Calculated properties

Sr5Al2Bi (space group I4/mcm, tetragonal) by DFT-r2SCAN -> ΔHf -0.47 eV per atom